Compound; Symmetry; System; Functional; Volume [Å³/atom]
BaCaAuAg; F4̄3m, No. 216; -; MS0; 28.7
CuAl2S3Br; Cm; -; PBEsol; 21.0
PbGe₁₂Si₃; P3m1, No. 156; -; GFN1-xTB (tight binding); 24.8
Zr₃Ir₂AgAl₃; P6̄2m, No. 189; -; TM; 17.5
SiGeO4; I41md; -; PET-OMat-S (machine-learned potential); 8.9
Cd₆ZnS₂Se₅; R3m, No. 160; -; HSE06; 27.1
Fe₃Ir₄Ga; P4/mmm, No. 123; -; HSE06; 13.7
SrPbF₄; R3̄m, No. 166; -; PBEsol+D3; 16.4
La₆Te₄SO; C2/m, No. 12; at a pressure of 2 GPa; PBEsol; 27.3
ordered Ba₀.₅Sr₀.₅O₂; Pmmm, No. 47; periodic 1/1 multilayer; mBEEF; 17.3
ordered InP₀.₈Sb₀.₂; I4̄m2, No. 119; -2% equibiaxial strain in (001); r2SCAN; 27.0
TiCuAl2; I-4m2; -; PET-OMat-S (machine-learned potential); 15.0